Computed values

According to PBE0-D3(BJ), gaseous TiCl has a dipole moment of 4.05 D, a highest occupied molecular orbital eigenvalue, ε_HOMO of -5.20 eV, a computed ε_LUMO − ε_HOMO of 3.21 eV, an E_ZPVE of 2.4 kJ/mol, a standard-state entropy at 298 K of 251 J/(mol K) and a harmonic frequency of the strongest IR band of 407 1/cm. According to PBE0-D3(BJ), gaseous NO has an electric dipole moment of 0.15 D, an orbital energy of the HOMO, ε_HOMO of -6.28 eV, a computed HOMO–LUMO separation of 3.62 eV, a zero-point energy, E_ZPE of 12.1 kJ/mol and a S_m° (T = 298 K) of 211 J/(mol K). At the ωB97M-V without VV10//ωB97X-D3(BJ) level, gaseous GaMe3(PMe3) (name: trimethyl(trimethylphosphine)gallium) shows a dipole moment of 5.06 D. At the scalar-relativistic r²SCAN level, an isolated pair of neutral Li and Zr atoms (lowest electronic state found, positive if the Zr end is positive) shows a μ at 1.4 Å separation of 1.08 D, a μ at 1.5 Å separation of 0.61 D, a μ at 1.6 Å separation of 0.19 D, a μ at 1.8 Å separation of -1.18 D, a μ at 2 Å separation of -0.59 D and a μ at 2.2 Å separation of -2.19 D. At the ωB97X-D3(BJ) level, gaseous sextet CoH(SiH3)Cl2 (remark: a species has a lower, rearranged form; a species is a high-lying sextet, not what would really form) shows a dipole moment of 2.36 D. At the scalar-relativistic r²SCAN level, a two-atom system of uncharged Al and Sb in free space (lowest electronic state found, positive if the Sb end is positive) (remark: the basis may hold a barely bound electron too tightly) shows a μ at 0.4 Å separation of -0.63 D. According to ωB97M-V without VV10//ωB97X-D3(BJ), gaseous BF3(OMe2) (name: (dimethyl ether)trifluoroboron) has a dipole moment of 5.48 D. According to ωB97M-V without VV10//ωB97X-D3(BJ), gaseous AsCl2Br (name: bromodichloroarsine) has a dipole moment of 1.52 D. At the ωB97M-V without VV10//ωB97X-D3(BJ) level, gaseous Se(NEtMe)(OH) (name: (ethylmethylamido)(hydroxo)selenium) shows a dipole moment of 1.93 D. At the ωB97M-V without VV10//ωB97X-D3(BJ) level, gaseous ReO3Me (name: methyltrioxorhenium) shows a dipole moment of 3.07 D. According to ωB97M-V without VV10//ωB97X-D3(BJ), gaseous Ga(NCO) (name: (isocyanato)gallium) has a dipole moment of 3.30 D. At the ωB97M-V without VV10//ωB97X-D3(BJ) level, gaseous GaMe(NEt2) (name: (diethylamido)(methyl)gallium) shows a dipole moment of 0.43 D. At the ωB97X-D3(BJ) level, gaseous Hf(OSi(CH3)(OSiH3)2)(CH3)2Cp shows a dipole moment of 0.93 D. At the PBE0-D3(BJ) level, gaseous MoCl4 shows a dipole moment of 0.00 D, a highest occupied molecular orbital eigenvalue, ε_HOMO of -7.31 eV, a computed ε_LUMO − ε_HOMO of 3.83 eV, an E_ZPVE of 13.1 kJ/mol, a standard-state entropy at 298 K of 372 J/(mol K) and a harmonic frequency of the strongest IR band of 439 1/cm. At the ωB97M-V without VV10//ωB97X-D3(BJ) level, gaseous Ru(allyl)I (name: (allyl)iodoruthenium) shows a dipole moment of 5.04 D. At the ωB97M-V without VV10//ωB97X-D3(BJ) level, gaseous SiH(NH2)2 (name: diamidohydridosilicon) shows a dipole moment of 1.08 D. According to scalar-relativistic r²SCAN, an isolated pair of neutral Ar and Ba atoms (lowest electronic state found, positive if the Ba end is positive) has a μ at 3.25 Å separation of -2.12 D, a μ at 3.5 Å separation of -1.88 D, a μ at 3.75 Å separation of -1.56 D and a μ at 4 Å separation of -1.32 D. According to PBE0-D3(BJ), gaseous [InH2Et]2 has a dipole moment of 0.00 D, a highest occupied molecular orbital eigenvalue, ε_HOMO of -7.15 eV, a computed ε_LUMO − ε_HOMO of 6.29 eV, an E_ZPVE of 407.3 kJ/mol, a standard-state entropy at 298 K of 458 J/(mol K) and a harmonic frequency of the strongest IR band of 1169 1/cm. At the rev-vdW-DF2 level, gaseous C2H8Br2Si2 (SMILES Br[SiH2]CC[SiH2]Br) (from the crystal with space group Pbca, 4 formula units per primitive cell) shows a dipole moment of 0.00 D, a lowest harmonic frequency of 24 1/cm, a d_avg(Si–Br) of 2.245 angstrom and a d_avg(Si–C) of 1.876 angstrom. At the ωB97M-V without VV10//ωB97X-D3(BJ) level, gaseous GeMeI (name: iodo(methyl)germanium) shows a dipole moment of 2.31 D. According to PBE0-D3(BJ), gaseous YCp2(iPr) has a dipole moment of 0.90 D, a highest occupied molecular orbital eigenvalue, ε_HOMO of -5.34 eV, a computed ε_LUMO − ε_HOMO of 4.22 eV, an E_ZPVE of 678.1 kJ/mol, a standard-state entropy at 298 K of 519 J/(mol K) and a harmonic frequency of the strongest IR band of 792 1/cm. According to PBE0-D3(BJ), gaseous AlCl2(OSiMe3) has a dipole moment of 1.88 D, a highest occupied molecular orbital eigenvalue, ε_HOMO of -8.33 eV, a computed ε_LUMO − ε_HOMO of 7.21 eV, an E_ZPVE of 312.6 kJ/mol, a standard-state entropy at 298 K of 480 J/(mol K) and a harmonic frequency of the strongest IR band of 1096 1/cm. At the scalar-relativistic r²SCAN level, a two-atom system of uncharged P and Cd in free space (lowest electronic state found, positive if the Cd end is positive) shows a μ at 1.2 Å separation of 0.81 D, a μ at 1.3 Å separation of 1.17 D, a μ at 1.4 Å separation of 1.56 D, a μ at 1.5 Å separation of 1.96 D, a μ at 1.6 Å separation of 2.36 D and a μ at 1.8 Å separation of 3.09 D. At the PBE0-D3(BJ) level, gaseous P(NHMe)3 shows a dipole moment of 1.41 D, a highest occupied molecular orbital eigenvalue, ε_HOMO of -5.85 eV, a computed ε_LUMO − ε_HOMO of 5.63 eV, an E_ZPVE of 435.5 kJ/mol, a standard-state entropy at 298 K of 416 J/(mol K) and a harmonic frequency of the strongest IR band of 1127 1/cm.